{"formula": "tetragonal LaAgPbSb", "sg": "P4/nmm, no. 129", "xc": "DFT (PBE)", "cell length a [angstrom]": 4.667, "c [angstrom]": 10.12, "D_calc [g/cm³]": 8.672, "average nearest-neighbor distance [angstrom]": 3.143, "d_min(Ag–first shell) [angstrom]": 2.941, "longest Ag bond length in the first coordination shell [angstrom]": 3.493}
{"formula": "monoclinic ordered Mg0.6Zn0.4O", "sg": "C2/m, no. 12", "case": "ε_biax = -1.6% in the (001) plane", "xc": "DFT (PBE)", "cell length a [angstrom]": 9.894, "cell parameter along the b axis [angstrom]": 2.983, "c [angstrom]": 7.437, "D_calc [g/cm³]": 4.886, "average nearest-neighbor distance [angstrom]": 2.107, "d_min(Mg–first shell) [angstrom]": 2.095}
{"formula": "monoclinic ordered LuTa0.5Nb0.5O4", "sg": "P2, no. 3", "case": "-1.5% [100] uniaxial strain", "xc": "DFT (PBE)", "cell length a [angstrom]": 5.023, "cell parameter along the b axis [angstrom]": 5.535, "c [angstrom]": 5.295, "D_calc [g/cm³]": 8.520, "average nearest-neighbor distance [angstrom]": 1.974, "d_min(Lu–first shell) [angstrom]": 2.252}
{"formula": "orthorhombic YB3O6", "sg": "Ibam, no. 72", "case": "ε_biax = -1.2% in the (100) plane", "xc": "DFT (r2SCAN)", "cell length a [angstrom]": 6.113, "cell parameter along the b axis [angstrom]": 8.227, "c [angstrom]": 7.666, "D_calc [g/cm³]": 3.744, "average nearest-neighbor distance [angstrom]": 1.465, "d_min(B–first shell) [angstrom]": 1.330}
{"formula": "orthorhombic Pt2NiGe2", "sg": "Amm2, no. 38", "case": "at 2.5 GPa", "xc": "DFT (PBE)", "cell length a [angstrom]": 7.514, "cell parameter along the b axis [angstrom]": 3.422, "c [angstrom]": 11.90, "D_calc [g/cm³]": 12.90, "average nearest-neighbor distance [angstrom]": 2.488}
{"formula": "orthorhombic ordered Ge0.25Sn0.75O2", "sg": "Pmmm, no. 47", "xc": "DFT (PBE)", "cell length a [angstrom]": 3.157, "cell parameter along the b axis [angstrom]": 6.674, "c [angstrom]": 6.739, "D_calc [g/cm³]": 6.512, "average nearest-neighbor distance [angstrom]": 2.019}
{"formula": "orthorhombic CoPd", "sg": "Pmmn, no. 59", "case": "ε_biax = +0.75% in the (010) plane", "xc": "DFT (PBEsol)", "cell length a [angstrom]": 2.656, "cell parameter along the b axis [angstrom]": 3.506, "c [angstrom]": 5.466, "D_calc [g/cm³]": 10.79, "average nearest-neighbor distance [angstrom]": 2.495, "d_min(Co–first shell) [angstrom]": 2.475}
{"formula": "orthorhombic Rh3Ni2Al2P", "sg": "Pbam, no. 55", "xc": "DFT (PBE)", "cell length a [angstrom]": 5.345, "cell parameter along the b axis [angstrom]": 9.965, "c [angstrom]": 3.862}
{"formula": "TbFe5Sn", "sg": "Pnma", "xc": "DFT (PBE)", "cell length a [angstrom]": 8.169, "cell parameter along the b axis [angstrom]": 4.996, "c [angstrom]": 10.40}
{"formula": "AlB2P2Sb", "sg": "P3m1", "xc": "DFT (PBE)", "cell length a [angstrom]": 3.618, "c [angstrom]": 9.010, "D_calc [g/cm³]": 3.777, "average nearest-neighbor distance [angstrom]": 2.136, "d_min(P–first shell) [angstrom]": 1.968, "longest P bond length in the first coordination shell [angstrom]": 2.390}
{"formula": "cubic Ag2O", "sg": "Pn-3m", "xc": "DFT (PBEsol)", "cell length a [angstrom]": 4.704, "D_calc [g/cm³]": 7.394, "average nearest-neighbor distance [angstrom]": 2.037, "d_min(O–first shell) [angstrom]": 2.037, "longest O bond length in the first coordination shell [angstrom]": 2.037, "experiment": "a = 4.72 Å (cubic, 298 K), density 7.143 g/cm³ (cubic, 289.8 K)"}
{"formula": "orthorhombic Nb2MnFe3Si3", "sg": "Ima2, no. 46", "xc": "DFT (PBE)", "cell length a [angstrom]": 6.553, "cell parameter along the b axis [angstrom]": 11.21, "c [angstrom]": 6.461}
{"formula": "trigonal W3VS5Se3", "sg": "P3m1, no. 156", "case": "ε_biax = +3% in the (0001) plane", "xc": "rev-vdW-DF2", "cell length a [angstrom]": 3.313, "c [angstrom]": 24.78, "D_calc [g/cm³]": 7.045, "average nearest-neighbor distance [angstrom]": 2.466, "d_min(V–first shell) [angstrom]": 2.365, "longest V bond length in the first coordination shell [angstrom]": 2.520}
{"formula": "orthorhombic Fe3Co2", "sg": "Fmmm, no. 69", "xc": "DFT (PBEsol)", "cell length a [angstrom]": 2.784, "cell parameter along the b axis [angstrom]": 3.945, "c [angstrom]": 19.77, "D_calc [g/cm³]": 8.731, "average nearest-neighbor distance [angstrom]": 2.407, "d_min(Co–first shell) [angstrom]": 2.405}
{"formula": "trigonal Ga2NP", "sg": "P3m1, no. 156", "case": "+1.5% [11-20] uniaxial strain", "xc": "DFT (PBE)", "cell length a [angstrom]": 3.559, "D_calc [g/cm³]": 4.716, "average nearest-neighbor distance [angstrom]": 2.098, "d_min(N–first shell) [angstrom]": 1.962, "longest N bond length in the first coordination shell [angstrom]": 2.147, "average Poisson strain [%]": -0.355}
{"formula": "Ba3SrH6N2Se12", "sg": "P-6", "case": "at 8 GPa", "xc": "DFT (r2SCAN)", "cell length a [angstrom]": 8.069, "c [angstrom]": 8.392, "D_calc [g/cm³]": 5.198, "average nearest-neighbor distance [angstrom]": 1.866, "d_min(Ba–first shell) [angstrom]": 3.147, "longest Ba bond length in the first coordination shell [angstrom]": 3.640}